Calculated properties

When Ti4PtNi3Si4 (Pm, monoclinic) is calculated with r²SCAN, the mean distance from the Pt site to its 12 nearest neighbours is 2.690 Å.

When MnFePd3Pt3 (P2/m, monoclinic) is calculated with GGA-PBEsol, the mean distance from the Pt site to its 12 nearest neighbours is 2.723 Å.

When CoPt2Cu (P2/m, monoclinic) is calculated with GGA-PBEsol, the mean distance from the Pt site to its 12 nearest neighbours is 2.658 Å.

When Pt3Fe (C2/m) is calculated with GGA-PBE, the mean distance from the Pt site to its 12 nearest neighbours is 2.768 Å.

We ran GGA-PBEsol on PtAl3 (C2/m, monoclinic) and found that its mean distance from the Pt site to its 12 nearest neighbours is 2.784 Å.